{"formula": "HfZr4N5", "sg": "#12", "case": "neutral vacancy on the zirconium sublattice (V_Zr) (site 2 of 2), 30-atom host supercell, chemical potentials taken from the elemental phases", "xc": "DFT (r2SCAN)", "remark": "doubtful: it includes the strain energy of another functional's geometry", "defect formation energy [eV]": 2.3}
{"formula": "SnSi3O8", "sg": "#65", "case": "neutral vacancy on the silicon sublattice (V_Si) (site 1 of 2), 24-atom host supercell, chemical potentials taken from the elemental phases", "xc": "DFT (PBEsol)", "defect formation energy [eV]": 13.4}
{"formula": "InGa3GeO8", "sg": "P1", "case": "neutral O interstitial, 26-atom cell, from the pure elements", "xc": "DFT (PBE)", "remark": "doubtful: it includes the strain energy of another functional's geometry", "defect formation energy [eV]": 1.9}
{"formula": "Ge", "sg": "P-3m1", "case": "neutral Ge vacancy, 36-atom cell, from the pure elements", "xc": "DFT (PBEsol)", "remark": "doubtful", "defect formation energy [eV]": 2.1, "measured": "Ge (Fd-3m): vacancy formation energy = 2.01 eV"}
{"formula": "In4S5Se", "sg": "C2", "case": "neutral S-on-Se antisite, 40-atom cell, from the pure elements", "xc": "PET-OMat-S (machine-learned potential)", "defect formation energy [eV]": -0.1}
{"formula": "Li4MgHg2Ge", "sg": "#160", "case": "neutral lithium antisite on the mercury site (Li_Hg) (14-fold site), 32-atom host supercell, chemical potentials taken from the elemental phases", "xc": "DFT (PBEsol)", "defect formation energy [eV]": 0.4}
{"formula": "InC", "sg": "#225", "case": "neutral indium self-interstitial (In_i), 32-atom cell, In-rich growth conditions", "xc": "DFT (r2SCAN)", "defect formation energy [eV]": 3.5}
{"formula": "Zn2Al5", "sg": "#12", "case": "neutral zinc self-interstitial (Zn_i), 35-atom cell, Zn-rich growth conditions", "xc": "DFT-LDA", "remark": "doubtful: it includes the strain energy of another functional's geometry", "defect formation energy [eV]": 0.7}
{"formula": "ScPb2TaO6", "sg": "#38", "case": "neutral vacancy on the lead sublattice (V_Pb), 30-atom host supercell, chemical potentials taken from the elemental phases", "xc": "DFT (PBE)", "remark": "doubtful: it includes the strain energy of another functional's geometry", "defect formation energy [eV]": 4.1}
{"formula": "cubic dititanium carbide", "case": "neutral hydrogen interstitial defect (H_i), 24-atom cell, C-rich growth conditions", "xc": "PET-OMAD-S (machine-learned potential)", "defect formation energy [eV]": -1.2}
{"formula": "MgZn5O6", "sg": "#157", "case": "neutral vacancy on the oxygen sublattice (V_O) (site 2 of 3), 36-atom host supercell, chemical potentials taken from the elemental phases", "xc": "MACE-MPA-0 (machine-learned potential)", "defect formation energy [eV]": 4.3}
{"formula": "Co2NiSi6", "sg": "Immm", "case": "neutral Co-on-Ni antisite, 36-atom cell, from the pure elements", "xc": "PET-OMat-S (machine-learned potential)", "defect formation energy [eV]": -0.1}
{"formula": "InAlO3", "sg": "#161", "case": "neutral vacancy on the oxygen sublattice (V_O), 40-atom host supercell, chemical potentials taken from the elemental phases", "xc": "DFT (PBEsol)", "defect formation energy [eV]": 4.8}
{"formula": "Ge3Si3N8", "sg": "#174", "case": "neutral silicon antisite on the germanium site (Si_Ge), 28-atom host supercell, chemical potentials taken from the elemental phases", "xc": "PET-OMat-S (machine-learned potential)", "defect formation energy [eV]": -2.4}
{"formula": "Hf3TaTi4Si8", "sg": "#6", "case": "neutral vacancy on the titanium sublattice (V_Ti) (site 3 of 4), 32-atom host supercell, chemical potentials taken from the elemental phases", "xc": "PET-OMat-S (machine-learned potential)", "defect formation energy [eV]": 3.2}
{"formula": "boron nitride", "sg": "#187", "case": "neutral vacancy on the nitrogen sublattice (V_N) (site 2 of 2), 48-atom cell, B-rich growth conditions", "xc": "SCAN", "remark": "doubtful: it includes the strain energy of another functional's geometry", "defect formation energy [eV]": 5.6}